According to DFT (PBE), trigonal NaLiNbO2 (sodium lithium niobium oxide) in P3m1 (at p = 10 GPa) has a lattice constant a of 2.865 Å, a lattice constant c of 8.002 Å, a density of 4.520 g/cm³, a mean distance to the nearest neighbour of 2.072 Å, a shortest distance from O to its first shell of neighbours of 1.901 Å and a longest distance from O to its first shell of neighbours of 2.248 Å.